According to GGA-PBEsol, Cl at the C position (Cl_C) in Zr4SiC2 in Cmcm (1 in 8) (remark: doubtful: it relaxed to a cell whose proportions differ from the given one's by over 8%) has a density of states within about 0.4 eV of the Fermi level of 0.476 states/eV per atom.
At the r2SCAN+rVV10 level, Co at the Zr position (Co_Zr) in zirconium oxide Zr3O in P6322 (1 in 18) shows a density of states within about 0.4 eV of the Fermi level of 0.639 states/eV per atom, a spin polarisation near the Fermi level of 0.16 %, a net spin moment of the cell of 1.278 μB and a largest spin moment on one atom of 1.741 μB.
At the rev-vdW-DF2 level, germanium phosphide (GeP) in R-3m shows a density of states within about 0.4 eV of the Fermi level of 0.080 states/eV per atom.
According to GGA-PBEsol, Cl at the S position (Cl_S) (next to 1 Hf and 2 V) in a sheet of Hf2VS4Te2 (1 in 12) has a density of states within about 0.4 eV of the Fermi level of 0.399 states/eV per atom, a spin polarisation near the Fermi level of 47.52 % and a largest spin moment on one atom of 1.413 μB.